Computed values

We ran r2SCAN shifted to the HSE06 gap with spin–orbit coupling on AlBi₂CuS₅ (#36) and found that its refractive index at long wavelengths is 3.14, its electronic permittivity is 9.86, its refractive index at 589 nm is 3.77, its birefringence at long wavelengths is 0.212, its birefringence at 589 nm is 0.242 and its onset of direct absorption at 1 per μm is 1.38 eV. When C10H8O2 (P-1) is calculated with r2SCAN+rVV10 shifted to the HSE06 gap, the refractive index at long wavelengths is 1.74, the electronic permittivity is 3.03, the refractive index at 589 nm is 1.77, the birefringence at long wavelengths is 0.079, the birefringence at 589 nm is 0.086 and the Abbe number is 41. When AgI₆LuRb₂ (#225) is calculated with r2SCAN+rVV10 shifted to the HSE06 gap, the refractive index at long wavelengths is 2.01, the electronic permittivity is 4.05, the refractive index at 589 nm is 2.10, the Abbe number is 16, the onset of direct absorption at 1 per μm is 3.67 eV and the calculated onset above band gap is 0.42 eV. When K₃Np₂Se₆Tl (#12) is calculated with r2SCAN+rVV10 shifted to the HSE06 gap, the refractive index at long wavelengths is 2.52, the electronic permittivity is 6.35, the refractive index at 589 nm is 2.61, the birefringence at long wavelengths is 0.455, the birefringence at 589 nm is 0.387 and the onset of direct absorption at 1 per μm is 1.35 eV. When C12H8N2O9P2VZn2 (P-1) is calculated with r2SCAN+rVV10 shifted to the HSE06 gap, the refractive index at long wavelengths is 1.77, the electronic permittivity is 3.15, the refractive index at 589 nm is 1.81, the birefringence at long wavelengths is 0.349, the birefringence at 589 nm is 0.391 and the Abbe number is 29. We ran r2SCAN+rVV10 shifted to the HSE06 gap on KS2F9 (P-1) and found that its refractive index at long wavelengths is 1.52, its electronic permittivity is 2.31, its refractive index at 589 nm is 1.54, its birefringence at long wavelengths is 0.085, its birefringence at 589 nm is 0.094 and its Abbe number is 49. When Cl₂IKO₂ (#63) is calculated with r2SCAN+rVV10 shifted to the HSE06 gap, the refractive index at long wavelengths is 1.84, the electronic permittivity is 3.38, the refractive index at 589 nm is 1.90, the birefringence at long wavelengths is 0.449, the birefringence at 589 nm is 0.527 and the Abbe number is 19. We ran r2SCAN+rVV10 shifted to the HSE06 gap on C₁₂H₁₂BF₂N₃O (#2) and found that its refractive index at long wavelengths is 1.81, its electronic permittivity is 3.29, its refractive index at 589 nm is 1.91, its birefringence at long wavelengths is 0.544, its birefringence at 589 nm is 0.700 and its Abbe number is 10. When CsNbO3 (P21/c) is calculated with r2SCAN shifted to the HSE06 gap, the refractive index at long wavelengths is 1.88, the electronic permittivity is 3.55, the refractive index at 589 nm is 1.92, the birefringence at long wavelengths is 0.038, the birefringence at 589 nm is 0.042 and the Abbe number is 34. When Ga₂Se₅Sn₂ (#33) is calculated with r2SCAN+rVV10 shifted to the HSE06 gap, the refractive index at long wavelengths is 3.03, the electronic permittivity is 9.16, the refractive index at 589 nm is 3.77, the birefringence at long wavelengths is 0.198, the birefringence at 589 nm is 0.792 and the onset of direct absorption at 1 per μm is 2.01 eV. When BeF₅Ga (#15) is calculated with r2SCAN shifted to the HSE06 gap, the refractive index at long wavelengths is 1.38, the electronic permittivity is 1.90, the refractive index at 589 nm is 1.38, the birefringence at long wavelengths is 0.004, the birefringence at 589 nm is 0.004 and the Abbe number is 120. When Fr₂GeLi₂O₄ (#2) is calculated with r2SCAN shifted to the HSE06 gap, the refractive index at long wavelengths is 1.76, the electronic permittivity is 3.12, the refractive index at 589 nm is 1.79, the birefringence at long wavelengths is 0.018, the birefringence at 589 nm is 0.020 and the Abbe number is 43.